Computed values

## Sn$_2$MnHo in Pbam, no. 55
PBEsol+DMFT at 600 K with a fixed double counting, paramagnetic results
remark: 4f levels left out; 4f moments left out
paramagnet's gap by DMFT: 0.0 eV
largest instantaneous local moment along one axis by DMFT: 3.56 μB
paramagnet's largest lasting local moment along one axis by DMFT: 3.38 μB

## CoBaF$_6$ in R$\bar{3}$m, no. 166
r2SCAN+U results
net moment: 0.00 μB per atom

## Ca3GaAs3 in Pnma
r2SCAN+rVV10 results
density: 4.06 g/cm³
energy above competing phases: -21 meV/atom
cohesive energy: 3.90 eV/atom
lab value: density 4.02 g/cm³ (orthorhombic, calculated from X-ray cell)

## SnVNbC in P$\bar{3}$m1, no. 164
DFT (r2SCAN) results
energy of formation: -0.42 eV per atom

## BiAuPd$_4$ in C2/m, no. 12
DFT (r2SCAN) results
net moment: 0.00 μB per atom

## CoSr$_4$SbO$_8$ in Cmmm, no. 65, (111) surface plane
DFT (r2SCAN) results
surface energy: 1.01 J/m²

## Co$_5$Fe$_4$ in I4/mmm, no. 139
DFT (r2SCAN) results
energy of formation: -0.14 eV per atom

## Si$_2$BP in I$\bar{4}$2d, no. 122
AFQMC on cohesion (against r2SCAN) results
correction by AFQMC to the cohesive energy: 0.03 eV per atom